Calculated properties

## monoclinic Pb6SSe3Te2 [Pm], S_{Pb}⁰ (site 2 of 6), supercell size: 24 atoms
DFT-PBEsol results
calculated maximum gap around the Fermi energy: 0.351 eV
calculated gap between the highest occupied and lowest unoccupied levels: 0.351 eV

## trigonal YBr [P-3m1], 2D slab, number of layers: 1
r²SCAN+D3(BJ) results
mean NN distance: 2.912 Å
z_max − z_min of the atomic positions: 6.762 Å
lattice parameter a: 3.763 Å

## PtTe2, (10-10) slab, thickness of about 14 Å, with substitution of the outermost Te by S
DFT (LDA) results
work function φ: 5.78 eV

## rhombohedral YAlO3 [R-3c]
DFT-PBEsol results
lattice parameter a: 5.250 Å
unit-cell edge length c: 12.58 Å
ρ: 5.437 g cm⁻³
mean NN distance: 1.954 Å
minimum interatomic distance: 1.885 Å
expt.: YAlO3 (orthorhombic, Pnma): density 5.35 g/cm³ (single crystal, undoped)

## monoclinic Sn2Si3Ge5 [Cm], V_{Si}⁰ (site 2 of 3), supercell size: 30 atoms
DFT-PBE results
mean outward relaxation of the nearest neighbours around the defect: -0.529 Å
largest host-atom relaxation distance: 1.991 Å

## Sn3TeSe5, sheet
DFT-r2SCAN results
lattice parameter a: 6.727 Å
cell length b: 11.66 Å
mean NN distance: 2.736 Å
z_max − z_min of the atomic positions: 3.372 Å
average bond length from Te to its 3 closest atoms: 2.910 Å

## MgZn2O3 [P3m1], neutral O vacancy (site 6 of 6), 36-atom cell
DFT-PBEsol results
mean outward relaxation of the nearest neighbours around the defect: -0.218 Å
largest host-atom relaxation distance: 0.310 Å

## monoclinic SnGe3SeSTe2 [Pm]
DFT-PBE results
conduction-band effective mass: 0.37 m_0